Calculations on the (11-20) surface of Pd2TeSe6 (P-31m) (13.4 Å film) with GGA-PBEsol yield a work function of 4.92 eV.
With HSE03, we obtain for the Sn6Au3Ni2Co (100) surface (C2/m) (19.0 Å film) a work function of 4.59 eV.
Calculations on the In4Sr2Ba3 (10-11) surface (P-3m1) (13.8 Å film) with WC yield a work function of 1.22 eV.
With GGA-PBEsol, we obtain for the (010) surface of Ag2GaS3 (Cc) (6.0 Å film) a work function of 6.13 eV.
With r²SCAN, we obtain for the NbTi2CN2 (110) surface (I4/mmm) (8.6 Å film) a work function of 3.08 eV.
Calculations on the layered perovskite RuSr2O4 (100) surface (I4/mmm) (5.7 Å film) with HSE yield a work function of 3.60 eV.
With r²SCAN, we obtain for a (110) slab of AlGaPtSc (about 12 Å thick (on the ordered crystal's own axes), with Lu for the outermost Sc) a work function of 3.13 eV.
Calculations on the ZnCu2IrSc4 (10-10) surface (R-3m) (5.3 Å film) with rev-vdW-DF2 yield a work function of 3.51 eV.
With r²SCAN, we obtain for the (100) surface of CaRuSn (P4/nmm) (6.8 Å film) a work function of 3.59 eV.
Calculations on a (11-20) slab of PtBa2 (about 9 Å thick, with Pd for the outermost Pt) with r²SCAN yield a work function of 2.22 eV.
Calculations on the ordered Ta0.5Nb0.5W (110) surface (Fm-3m) (4.5 Å film) with r²SCAN yield a work function of 4.62 eV.
With r²SCAN, we obtain for the Nb2ScO6 (010) surface (P21/c) (7.1 Å film) a work function of 4.26 eV.
With r2SCAN+rVV10, we obtain for a Nb atom occupying a W lattice site in a sheet of WAg2Se4 (1 in 4) a work function of 5.74 eV.
Calculations on a (100) slab of Ni3Fe7 (about 13 Å thick ({110} on the underlying cubic axes), with Mn for the outermost Fe) with BLYP yield a work function of 3.42 eV.
With r2SCAN+SOC, we obtain for the Sc4Te4Se (110) surface (C2/m) (7.5 Å film) a work function of 3.81 eV.
With TM, we obtain for the NiYMg2 (110) surface (Cmcm) (11.1 Å film) a work function of 3.57 eV.
Calculations on a sheet of tolbachite (CuCl2) (C2/m) (3 layers) with rev-vdW-DF2 yield a work function of 6.72 eV.
With GGA-PBEsol, we obtain for the (100) surface of Hf2B3 (Cmcm) (3.4 Å film) a work function of 4.17 eV.
Calculations on the Ir3HfCa2 (10-10) surface (P63/mmc) (4.9 Å film) with r²SCAN yield a work function of 2.86 eV.
With GGA-PBEsol, we obtain for a (001) film of CrPd4 (about 8 Å thick, with Ta for the outermost Cr) a work function of 4.91 eV.
With HSEsol, we obtain for the Co2Fe3Mn (100) surface (Cmmm) (7.9 Å film) a work function of 4.42 eV.
Calculations on the CdPt2Ca2 (010) surface (Immm) (5.8 Å film) with BEEF-vdW yield a work function of 3.90 eV.
With r²SCAN, we obtain for a (010) slab of IrTi (about 8 Å thick ({110} on the underlying tetragonal axes)) a work function of 4.39 eV.
Calculations on a free-standing 2D crystal of Sn2V2S3Se5 (Cm) (1 layer) with rVV10 (remark: doubtful) yield a work function of 5.78 eV.